Simulation summary

| crystal | symmetry | case | theory | remark | m_e* [m₀] |
|---|---|---|---|---|---|
| BeZnSeTe | P3m1 | - | PBE | - | 0.20 |
| Ga4AlAs5 | Cm | - | PW91 | - | 0.03 |
| HfSiO4 (hafnium orthosilicate) | P2/c | at 8 gigapascals | PBE | - | 1.49 |
| Li2TaNbO6 | Pmm2 | - | WC | doubtful | 0.48 |
| Sc3GaN4 | P2_1/m | - | r2SCAN | - | 0.36 |
| Al2NP | P-6m2 | - | r²SCAN+rVV10 | - | 0.18 |
| NaBa4Bi3O | I4/mcm | - | LDA | - | 0.42 |
| LiInO2 (lithium indate) | P6_3/mmc | - | PBEsol | - | 0.32 |